r2SCAN run on amorphous InGaZnO4 of low density (5.24 g/cm³), O atom (bonded to 3 In and 1 Ga at 1.87 to 2.34 Å), defect-free, quenched sample 6 (remark: such values missed their lab check; a learned potential made the glass) finished: quadrupole coupling C_Q of ¹⁷O = 1.73 MHz, field-gradient asymmetry η = 0.85